DFT results

Calculations on tetragonal (P42/nmc) HfO2 with Si on 6.25% of the cation sites (clamped to the polar phase's (001) plane at -3% biaxial strain, in its own lowest orientation, one quasi-random Hf30Si2O64 cell) with r2SCAN+rVV10 (remark: the tetragonal cell is distorted, and is tetragonal only on average) yield a mean Born dynamical charge of Si of 3.91 e, a mean Born dynamical charge of Hf of 5.15 e and a mean Born dynamical charge of O of -2.54 e.